{"formula": "Ca2Pd6Sb", "sg": "#12", "case": "(201) slab", "xc": "r²SCAN", "surface energy [J/m2]": 1.1}
{"formula": "M-LiTa3O8", "xc": "the study of doping limits (r2SCAN, against HSE06's band edges)", "n-type doping limit below the conduction-band bottom [eV]": 0.02, "p-type doping limit above the valence-band top [eV]": 2.14}
{"formula": "Cu23SnO24", "sg": "#2", "xc": "r2SCAN+U", "formation energy [eV/atom]": -0.8}
{"formula": "Pd7InGe2", "sg": "I4/mmm", "case": "(100) surface", "xc": "r²SCAN", "work function [eV]": 4.6}